Crystal & Symmetry & Case & Theory & Remark & Result \\
\hline
clean W(110) & - & ordered monolayer of the carboxylic acid C8H8O2 (R-COOH → RCOO* + ½ H2, R = benzyl), coverage 4.72 molecules nm⁻², 2 per surface cell & rev-vdW-DF2 & not checked against measurements; a carboxylate has bent over, and binds through its carbon too & reaction energy per molecule relative to the uncoated surface and gas-phase molecules (negative = favorable) -2.61 eV; monolayer formation energy per unit area from the uncoated surface and the gas (negative if favourable) -12.3 eV/nm² \\
the reaction Ru(dmbd)(CO)3* → Ru(CH3C(CH2)C(CH2)CH2)(CO)3* + H* on Al-terminated RuAl(100) precovered with 22.3 Ru per nm² & - & 1.61 nm² cell, dmbd: 2,3-dimethylbutadiene & optB88-vdW//rev-vdW-DF2 & the same calculation in rev-vdW-DF2 missed its lab check on clean surfaces' barriers; an adsorbed state may be short-lived; it may split as it lands; the search may have missed a lower arrangement of the layer & reaction barrier measured from the adsorbed reactant 0.35 eV \\
GaN(10$\bar{1}$0) with all Ga on-top sites singly occupied by NH$_{2}$ and all N on-top sites by H & - & band of the umbrella of CH3 bonded to Si (3 modes per cell) at the reacting site after the step N-H* + SiMe3(NMe2) → N-SiMe3* + HNMe2, 1.0 nm² surface cell & r²SCAN+rVV10 & not checked against measurements; the product may have lower forms & per-cell infrared absorption intensity for light polarized normal to the surface 18 km/mol \\
an O vacancy near the interface of SiO2 on the polar faces of 4H-SiC & - & 3.5 Å into the amorphous SiO2 from interface 1, the Si face, (0001), of 4H-SiC against SiO2, total charge 0, reaction: Si-Si + HF → Si-F + H-Si & r²SCAN + harmonic transition-state theory & one path at one site in one model; only one step of a longer route, starting from an intermediate; only H's modes are counted; no tunnelling; not checked against measurements & forward kinetic isotope effect, k$_{H}$/k$_{D}$, at 125 °C 3.1; forward kinetic isotope effect, k$_{H}$/k$_{D}$, at 400 °C 2.0; KIE (k$_{H}$/k$_{D}$) of the reverse reaction at 125 °C 2.9; KIE (k$_{H}$/k$_{D}$) of the reverse reaction at 400 °C 2.0 \\
PH3 adsorbed on fluorinated α-Al2O3(1-102), with 8.2 terminal F and 8.2 bridging F per nm² & - & coverage 0.82 per nm², intact & r²SCAN+rVV10 & the surface is metastable, as it has a lower form; a bond of the surface opens & sum of the net atomic Bader charges over the adsorbate 0.14 e; adsorption-induced change in vacuum level, ΔE$_{vac}$ -1.75 eV \\
bare WC(0001), ending in W & - & ordered monolayer of the amine C12H27N (R-NH2 → RNH2*, R = dodecyl), coverage 4.55 molecules nm⁻², 1 per surface cell & rev-vdW-DF2 & this kind of calculation missed its lab check & monolayer thickness (top atom of the uncoated surface to top atom of the molecules, excluding H) 14.7 angstrom \\
polar Pca2₁ phase of ZrO$_{2}$ with 12.5 cat.% Ho and compensating vacancies on 3.12% of O sites & - & zero stress, single Zr$_{28}$Ho$_{4}$O$_{62}$ SQS, homogeneous polarization switching via the tetragonal phase & HSE06 on r²SCAN+rVV10 geometries & not checked against measurements; a more distorted form of the stress-free polar phase is lower; the reversed state isn't stable & E$_{b}$ to reach the tetragonal phase 7.3 meV per formula unit \\
MoP & P-6m2 & cleavage on the (11-20) plane, WC-type structure & DFT (r2SCAN) & this method missed its lab check; r2SCAN probably overstates the clean faces' magnetism; may depend on the slab's thickness; leaves out plastic flow and lattice trapping & minimum Griffith mode-I fracture toughness over crack-front directions 1.25 MPa m^0.5; maximum Griffith mode-I fracture toughness over crack-front directions 1.34 MPa m^0.5 \\
an interstitial O2 molecule in amorphous Ga-Zn oxide (Ga:Zn = 1:1) & - & - & hybrid DFT (HSE06) & a learned potential made the glass; not checked against measurements; it may sooner change its charge at most sites; a lower hop is often missed; one hop doesn't show how mobile it is & std. dev. among sites neighboring voids of the lowest single-hop E$_{a}$ for O$_{2}$ migration (charge 0) 0.51 eV \\
α-cristobalite SiO$_{2}$(101) with an F coverage of 4.9 nm⁻² & - & etch step (*O)2SiF2 + Cl(g) → (*O)SiClF2 + *O• (Cl• breaking the Si-O back bond, from the Si side; once the site has reacted with 1 HF), 1.63 nm² supercell & transition-state theory on rev-vdW-DF2//r²SCAN+rVV10 & r2SCAN+rVV10 missed its lab check on barriers; semilocal DFT tends to lower or remove radicals' barriers; without the halogen atom's spin-orbit coupling & log10 of the rate of passing over the activation barrier in s⁻¹ per available site, gas reactant at 1 Torr, 25 °C -13.0; log10 of the rate of passing over the activation barrier in s⁻¹ per available site, gas reactant at 1 Torr, 250 °C -5.5; log10 of the rate of passing over the activation barrier in s⁻¹ per available site, gas reactant at 1 Torr, 600 °C -1.5 \\
reaction 5 Mo(N(CH3)2)4(g) + 3 SiH4(g) → Mo5Si3(s) + 16 HN(CH3)2(g) + 4 CH3NCH2(g) & - & - & ωB97M(2) with measured sublimation enthalpies and rev-vdW-DF2's formation energy of the solid & the same calculation in ωB97M-V missed its lab check & enthalpy of reaction at 298 K -9.19 eV \\
gaseous MoO(acac)2 & - & name: bis(acetylacetonato)oxomolybdenum & G0W0@ωB97X-D3(BJ)//ωB97X-D3(BJ) & not checked against measurements & binding energy of occupied level 7 counted down from the HOMO, degenerate levels counted once 11.4 eV; binding energy of occupied level 8 counted down from the HOMO, degenerate levels counted once 11.8 eV; binding energy of occupied level 9 counted down from the HOMO, degenerate levels counted once 12.1 eV; binding energy of occupied level 10 counted down from the HOMO, degenerate levels counted once 12.1 eV; binding energy of occupied level 11 counted down from the HOMO, degenerate levels counted once 12.4 eV; binding energy of occupied level 12 counted down from the HOMO, degenerate levels counted once 12.8 eV \\
reaction Si$_{2}$Cl$_{6}$* → SiCl$_{2}$SiCl$_{3}$* + Cl* on Co/Si-terminated CoSi(100) precovered with 1.9 (Cp) per nm² & - & supercell area of 1.56 nm² & harmonic transition-state theory on r²SCAN+rVV10//rev-vdW-DF2 & the same calculation in rev-vdW-DF2 missed its lab check on clean surfaces' barriers; the slab's lower magnetic state isn't used; may be too fast, as any rise to the separated fragments isn't counted & log₁₀ of the forward rate constant k$_{f}$ (s⁻¹) at 200 °C 11.1; log₁₀ of the forward rate constant k$_{f}$ (s⁻¹) at 300 °C 11.4; log₁₀ of the forward rate constant k$_{f}$ (s⁻¹) at 400 °C 11.6; log10(s$_{r}$) at 300 °C, with s$_{r}$ the reactive sticking coefficient without blocking by the layer 0.0 \\
single W adatom on Mo(110) with 0.25 ML Sb substituted into the top layer & - & - & DFT (PBEsol) & not checked against measurements; the adatom is metastable, as it's lower once it enters or rearranges the surface; it may sink or react before it hops; the adatom is partly embedded, or the surface buckles under it; the added element's arrangement is assumed & E$_{a}$ (exchange mechanism, adatom with surface atom) 0.309 eV \\
cubic ZrN & Fm$\bar{3}$m & unsupported (110) film with a thickness of 1.13 nm, made, thickness of 7 atomic planes & PBEsol on rescaled r²SCAN geometries & - & density of states at the Fermi level 0.449 states/(eV atom) \\
CHCHC(ads) → CHC(ads) + CH(ads) on Mo/Si-terminated t-MoSi$_{2}$(110) & - & - & RPBE//rev-vdW-DF2 & not checked against measurements & reaction energy E$_{rxn}$, non-interacting separate adsorbates 0.25 eV \\
amorphous In-Ga-O with In:Ga = 1:1 & - & O atom (bonded to 3 Ga; 3.95 Å from the defect) at an O vacancy (charge 0; the missing O was bonded to 3 Ga; nearest metals Ga at 1.4 Å, Ga at 1.9 Å, Ga at 2.3 Å, In at 3.4 Å and Ga at 3.7 Å) & DFT (r2SCAN) & such values missed their lab check; a learned potential made the glass & ¹⁷O NMR quadrupolar coupling parameter C_Q 6.21 MHz; asymmetry parameter η of the electric field gradient tensor 0.29 \\
ZnSe (F-43m) with a substitutional chlorine concentration of 1.4×10²¹ cm⁻³ (6.25% of the selenium sublattice) & - & neutral dopants in a periodic supercell, undoped r2SCAN lattice parameters, without SOC & DFT (r2SCAN) & not checked against measurements; the sampled k-points may miss some valleys & Fermi level relative to the conduction band minimum of the undoped host at the same electron concentration with a jellium background 1.354 eV \\
the reaction CHC(O)CCHO* + O* → CC(O)CCHO* + OH* on Ir(100) & - & - & harmonic transition-state theory on rev-vdW-DF2 & this method missed its lab check on barriers; a lower minimum lies just before the saddle & log10 k$_{fwd}$ (s⁻¹ per site, unit coverages) at 200 °C 6.7; log10 k$_{fwd}$ (s⁻¹ per site, unit coverages) at 300 °C 7.8; log10 k$_{fwd}$ (s⁻¹ per site, unit coverages) at 400 °C 8.5 \\
inward diffusion of N at the Ti(0001) surface & - & 1.9 N atoms/nm², from its most stable site on the surface to that up to 2.15 Å deep & r²SCAN+rVV10 + harmonic transition-state theory on rescaled rev-vdW-DF2 geometries and vibrations & the same calculation in rev-vdW-DF2 missed its lab check; magnetic, but relaxed without spin & log₁₀ k (T = 200 °C, k in s⁻¹) 6.0; log₁₀ k (T = 300 °C, k in s⁻¹) 7.2; log₁₀ k (T = 400 °C, k in s⁻¹) 8.1 \\
zincblende ZnTe & - & hydrogen interstitial defect (H$_\text{i}$), total magnetic moment 0 μB for q = +1 and 1 μB for q = 0 & DD-r²SCAN & one charge is never the lowest (negative U); such values missed their lab check & vertical PL energy, conduction band electron captured by the defect at q = +1 0.12 eV; vertical optical ionization energy, electron to the conduction band, initial charge state 0 1.61 eV; vertical emission energy for radiative hole capture at charge state 0 0.88 eV; vertical photoionisation energy for hole release from charge state +1 2.37 eV \\
CoCl on CoSi$_{2}$(111) with Si termination and an H precoverage of 10.8 per nm² & - & supercell area of 1.12 nm² & rev-vdW-DF2 & this method missed its lab check on clean surfaces & formation energy relative to Co(s), HCl(g) and H$_{2}$(g) -1.15 eV; ΔΔE_ads vs. clean surface (positive = weaker binding) 0.02 eV \\
ZB GaAs & - & tin dopant on an arsenic site (SnAs), charge 0, spin 1/2, about C1 symmetry, nucleus: As with 4 Ga at 2.45 to 2.48 Å, 3.98 Å from the atom with the most spin & r²SCAN on HSE06 geometries & probably depends on the cell's size; sensitive to the k-mesh; the isotropic part lacks core polarization; in a test radical the isotropic part was over 25% off the all-electron value & ⁷⁵As isotropic hfcc 24.4 MHz; ⁷⁵As anisotropic HFCC (A∥ − A$_{iso}$)/2 19.7 MHz \\
monoclinic ZrO$_{2}$ & P2$_{1}$/c & vacancy–gallium complex (VO–GaZr), charge -2, spin 1/2, on the O site with 3 Zr at a mean 2.09 Å, about C1 symmetry, nucleus: Zr with 7 O at 2.04 to 2.27 Å, 3.46 Å from the atom with the most spin & PBEsol on HSE06 geometries & hardly checked against measurements for such a metal; the orbital term is left out, and may be large; the isotropic part lacks core polarization & axial hyperfine parameter b of ⁹¹Zr (defined by A∥ = a + 2b) 0.92 MHz \\
cubic Ag & Fm$\bar{3}$m & Cl$_\text{i}$ migration, highest-energy TS for 3D migration, Cl neighbors: 4 Ag & DFT (r2SCAN) & - & lower vibrational energy ħω of Cl perpendicular to the migration path (host atoms fixed) 35 meV; upper local-mode energy ħω_⊥ of chlorine transverse to the path (frozen host) 35 meV \\
2H-MoSe2 (P63/mmc) with O on 2.08% of the Se sites (6.7×10²⁰ cm⁻³) & - & bulk layered crystal, periodic array of neutral dopants, at the undoped r2SCAN+rVV10 lattice, no spin-orbit coupling & TASK on r²SCAN+rVV10 geometries & not checked against measurements & ΔE$_{VBM}$ (doped minus undoped, host cores aligned) 0.040 eV; unfolded spectral weight of the valence band maximum 96 %; fraction of the valence band edge state on oxygen 1.3 %; CBM energy of the doped crystal relative to the pristine CBM, after alignment at the host cores 0.037 eV; spectral weight retained by the conduction band edge 87 %; percentage contribution of oxygen to the conduction band minimum (CBM) 0.4 % \\
zinc blende Al0.67Sc0.33N with Si on 8.33% of the cation sites and C on 8.33% of the anion sites & - & stress-free, one quasi-random Al28Sc16Si4C4N44 cell & r²SCAN+rVV10 & - & average QTAIM atomic charge of Al 2.47 e; average QTAIM atomic charge of Sc 1.86 e; average QTAIM atomic charge of Si 3.00 e; average QTAIM atomic charge of N -2.27 e; average QTAIM atomic charge of C -2.86 e \\
breaking of the Al-As bond in a cluster model of AlAs, AlCl₂(H₂O)-AsH₂, on reaction with HBr in the aqueous phase & - & 3 extra explicit H2O, [preassociated etchant] = 1 M, direct route, no adduct & ωB97M-V/SMD//B3LYP-D4 & this method missed its lab check; includes the metal's uptake of water; the metal may hold too few waters & ΔE$_{elec}$ of the reactant complex vs. separated reactants -50.6 kJ/mol; electronic energy of transition state 1 (H transfer) vs. separated reactants -19.2 kJ/mol; electronic energy of the intermediate relative to the separated reactants (with the bond whole and no new group other than water on the metal) -137.4 kJ/mol; electronic energy of the second transition state relative to the separated reactants (Al-Br forms and Al-As breaks) -93.8 kJ/mol; electronic energy change from the isolated reactants to the product complex -131.4 kJ/mol \\
adsorbate-free zinc-blende ZnS(110) surface & - & etch step *SH + *SH → *S + H2S(g) (H2S forming from SH and a neighbouring SH; once the site has reacted with 2 HBr), 1.22 nm² supercell & rev-vdW-DF2//r²SCAN+rVV10 & not checked against measurements; the initial surface may have a lower form & barrier height 1.04 eV; E$_{a}$,rev (from the adsorbed products) 1.00 eV \\
cubic InAl$_{3}$As$_{4}$ & P$\bar{4}$3m & tantalum dopant on an aluminum site (TaAl), alloy with an ordered atomic arrangement & hybrid DFT (HSE06) & - & full width at half maximum of the emission band at 300 K for electron capture at charge +1 0.20 eV \\
amorphous-phase Zn$_{2}$SiO$_{4}$ & - & reaction Zn-O + HCl → Zn-Cl + H-O of one molecule with one Zn-O bond, selected Zn–O bond, r = 1.92 Å, low TS and product energy, Zn (attacked) bound to 4 O, O (leaving) bound to 1 Si and 2 Zn at 94° and 153° to the bond & PBE0-D3(BJ) on r²SCAN+rVV10 geometries & a learned potential made the glass; the molecule splits at another bond first; the attacked bond doesn't fully break & calculated zone-centre energy gap of the cell at the product geometry 4.89 eV \\
(111) surface of diamond covered with hydrogen except at the reaction site & - & reaction SiH2(g) → SiH2* (addition to dangling bonds; the Si atom bridges the two sites) at two neighbouring top atoms (bare C and bare C), 0.88 nm² supercell & r²SCAN+rVV10 & a structure isn't fully relaxed; its electronic state is in doubt; one of the step's bonds has already formed & zero-point vibrational contribution to ΔE$_{ads}$ in the pre-reaction state 0.15 eV \\